Computed values

At the r2SCAN+rVV10 level, a surface Ge atom (bonded to 3 Si, and to N of the adsorbate; 2.1 Å below the adsorbate-free surface's top heavy atom) beside intact adsorbed pyridine on dimerized (100) surface of Si0.5Ge0.5 with (2×1) periodicity and one chlorine atom adsorbed on each dimer atom (coverage = 0.82/nm2) (remark: one random arrangement of the alloy; a bond of the surface opens) shows a shortest bond length Ge-Si of 2.40 Å, a longest bond length Ge-Si of 2.45 Å and a bond length Ge-N (to the adsorbate) of 2.00 Å.